DFT results

Task: estimate the HSE06 result for Ag substituting for Mg (10-fold site) in BaMg9Al3 in C2/m (1 in 36).
Answer: substitutional energy -0.5 eV

Q: What does SOGGA11 give for a magnesium dopant on a silver site (Mg_Ag) (5-fold site) in Ag2Cr2O7 in P-1 (substitution level 1/8) (remark: doubtful: it includes the strain energy of another functional's geometry)?
A: The substitutional energy is -4.4 eV.

Task: estimate the HSE06 result for As substituting for N (4-fold site) in Hf2N2O in P21/m (1 in 16).
Answer: substitutional energy 3.2 eV

Task: estimate the LDA result for a platinum dopant on an iridium site (Pt_Ir) in NaPbIrH6 in F-43m (substitution level 1/4) (remark: doubtful: it includes the strain energy of another functional's geometry).
Answer: substitutional energy 1.2 eV